crystal	space group	system	theory	result
GeSnSTe	Amm2, orthorhombic	-	LDA	formation energy per atom -0.36 eV per atom
HfTiNbN$_{3}$	P3m1, trigonal	-	GGA-PBEsol	density of states within about 0.2 eV of the Fermi energy 0.400 states/eV per atom
Nb$_{4}$As$_{2}$O	P$\bar{6}$m2, hexagonal	constrained to the Nb$_{4}$P$_{2}$O lattice	MS2	density of states within about 0.2 eV of the Fermi energy 0.388 states/eV per atom
BaSrHfZrO$_{6}$	Pmmm, orthorhombic	-	GGA-PBE	formation energy per atom -3.33 eV per atom